Calculated properties

KMo<sub>2</sub>O<sub>2</sub>Cl<sub>7</sub> in C2/c, monoclinic; WC; computed HOMO-LUMO energy gap ΔE<sub>HL</sub>: 0.734 eV
RuAl<sub>2</sub> in Fddd, orthorhombic, niobium dopant on a ruthenium site, substitution level 1/8; HSE12 (remark: doubtful: the moment doesn't fit the electron count, so bands are partly filled on this k-mesh); computed HOMO-LUMO energy gap ΔE<sub>HL</sub>: 0.000 eV; total spin magnetic moment of the cell: 2.75 μ_B; maximum local spin moment: 1.157 μ_B